Computed values

a free-standing (110) film of 7 cation layers cut from rock salt (Fm-3m) GaN, bare | r²SCAN+rVV10 (remark: not checked against measurements; it may have no barrier to the lower form; only metastable) | effective co-ordination number of cation layer 1, counting inwards from each face and averaging the two 3.9 | effective co-ordination number of cation layer 2, counting inwards from each face and averaging the two 5.6 | effective co-ordination number of cation layer 3, counting inwards from each face and averaging the two 6.0 | effective co-ordination number of cation layer 4, counting inwards from each face and averaging the two 6.0
gas-phase dissociation TiCl3(OMe)⁺ → TiCl3⁺ + OCH3 | ωB97M-V//ωB97X-D3(BJ) (remark: not checked against measurements) | E_diss at 0 K 2.28 eV
complex of Fe_W and a nearby H adatom in unsupported monolayer 2H-WS2 | r²SCAN+rVV10+SOC (remark: such values missed their lab check) | trap level E_t − E_v (0/1+) 0.13 eV | trap depth E_c − E_t (0/1+) 1.58 eV | CTL (+1/0) w.r.t. vacuum -5.59 eV | trap level E_t − E_v (1-/0) 1.17 eV | trap depth E_c − E_t (1-/0) 0.54 eV | CTL (0/-1) w.r.t. vacuum -4.56 eV
BaOs2P2 in I4/mmm, r²SCAN geometry | HSE06 + Boltzmann transport with a constant mean free path (remark: the same calculation in r2SCAN missed its lab check; so anisotropic that a polycrystal's value can lie far from the mean) | ordinary R_H (B ∥ a, B → 0, 295 K) 5.47 ×10⁻¹⁰ m³/C | normal Hall coefficient at 295 K in a weak magnetic field parallel to c (negative for n-type conduction) -2.52 ×10⁻¹⁰ m³/C | ordinary Hall coefficient R_0 in the weak-field limit at 295 K, averaged over directions (negative for electron-like carriers) 2.80 ×10⁻¹⁰ m³/C
S at the Σ9 (221)[1-10] symmetric tilt grain boundary in fcc Cu, substituting for Cu, 2.61 solute atoms per nm² | DFT (r2SCAN) | min. S-Cu interatomic distance, d_min 2.36 Å | Bader charge of the S solute -0.79 e | GB expansion along the plane normal, referenced to the clean GB 0.04 Å
pristine cobalt (0001) substrate, surface Co atom (bonded to 9 Co, and to Br of the adsorbate; 0.1 Å above the adsorbate-free surface's top heavy atom; one of 3 alike) beside reacted HBr (split into Br (on Co) and H (on Co)), θ = 1.19 nm⁻² | r²SCAN on r²SCAN+rVV10 geometries (remark: other products may be lower) | Bader atomic charge q(Co) in the electronic ground state 0.09 e | Bader charge of Co with the core hole (hole charge included) -0.03 e | on-site spin magnetic moment μ_s of Co (ground state, no core hole) 1.83 μB | local spin magnetic moment on Co in the core-hole state 0.52 μB
amorphous InGaZnO4 (a-InGaZnO4), In atom (bonded to 5 O; 3.15 Å from the defect) at an O vacancy holding one H (charge +1; as H on metal; the missing O was bonded to 1 In, 1 Ga and 2 Zn; nearest metals Ga at 1.9 Å, Zn at 2.3 Å, Zn at 2.4 Å, In at 2.5 Å and Zn at 3.2 Å) | LAK on r²SCAN geometries (remark: such values missed their lab check, which had only other elements; a learned potential made the glass) | ¹¹⁵In quadrupolar coupling constant C_Q 312 MHz
the product complex of the gas-phase ligand exchange AlH(CH3)2 + AlI3 → AlH(CH3)I + Al(CH3)I2, singlet | PBE0-D3(BJ)//ωB97X-D3(BJ) (remark: not checked against measurements) | enthalpy minus the summed enthalpies of the isolated reactants, all at 298 K -156.0 kJ mol⁻¹
hydroxylated bixbyite In2O3(111) surface with 3.4 bridging OH groups per nm², C atom (in C6H6N; bonded to N and 2 C) of the adsorbed product of the step OH* + aniline → NHPh* + H2O, θ = 0.56 nm⁻² | r²SCAN+rVV10 (remark: the product may have lower forms) | carbon–nitrogen bond length 1.36 Å | minimum bond distance r_min(C–C) 1.42 Å | longest C–C bond length 1.43 Å | vertical position with respect to the top non-H surface atom prior to adsorption 0.9 Å
dissociative attachment process e + TiBr4 → Br + TiBr3⁻ in the gas phase | ωB97M-V//ωB97X-D3(BJ) (remark: not checked against measurements; unsure, as CCSD(T) disagrees) | thermodynamic threshold (T = 0 K) 0.39 eV
bare Ir(111), Cl atom (in ClSi; bonded to Si) of reacted SiCl2 (split into ClSi (on Ir) and Cl (on Ir)), coverage 0.98 per nm² | RPBE ΔSCF on r²SCAN+rVV10 geometries (remark: its lab check passed, but had no case like this; other products may be lower) | Cl 2p3/2 BE (vs. E_F, one-point calibration to experiment) 199.14 eV
amorphous GaZnO_x (Ga/Zn = 5/1), Ga atom (neighbours O at 1.83, 1.83, 1.89 and 1.92 Å; nearest metal Zn at 2.85 Å; 4.58 Å from the defect) at an O vacancy holding one H (charge 0; as H on metal; the missing O was bonded to 3 Ga; nearest metals Ga at 1.3 Å, Ga at 1.7 Å, Ga at 2.8 Å, Ga at 3.3 Å and Ga at 3.5 Å) | HSE06 on r²SCAN geometries (remark: a learned potential made the glass; this form is never the stable one in HSE06) | s-orbital spin population in the atom's PAW sphere 0.004 electrons | n_p↑ − n_p↓ within the atomic PAW sphere 0.005 electrons | d contribution to the atomic spin moment inside the PAW sphere 0.001 electrons